First-principles data

DFT-HSE06 gives the complex formed by a nitrogen dopant on an oxygen site and an oxygen vacancy in monoclinic HfO₂ (P2₁/c, No. 14) (first O site 4-coordinate by Hf, mean 2.20 Å, second O site 3-coordinate by Hf, mean 2.08 Å, spin-only moments 1 μB (charge +2) and 0 μB (charge +1), charge +2 in a higher-lying local minimum) (remark: one charge is never the lowest (negative U); such values missed their lab check) a FWHM at 0 K of the luminescence from electron capture by a centre of charge +2 of 0.52 eV.

DD-r2SCAN predicts that C on O's site next to a vacancy of O in alpha-quartz SiO2 (P3221) (net spin 1 μB at charge +3 and 0 μB at charge +2, in a metastable form at charge +2) (remark: one charge is never the lowest (negative U); a lower electronic state was found; the pair isn't bound at some charges; an unsure charge correction) has a trap level E_t − E_v (2+/3+) of 3.97 eV and a trap depth E_c − E_t (2+/3+) of 6.61 eV.

DFT-r2SCAN predicts that the Mn_Ru–Mn_Ru defect pair in Ru (P6₃/mmc, No. 194) (96 sites, pair separation 3.78 Å, site-to-site distance 3.79 Å, 4 host atoms adjacent to both, ferromagnetic (parallel) spins) (remark: not checked against measurements; the functionals find different magnetic states; this functional magnetizes the host in some of these cells, perhaps spuriously) has an energy cost of switching to antiparallel (antiferromagnetic) alignment of the moments of 0.072 eV.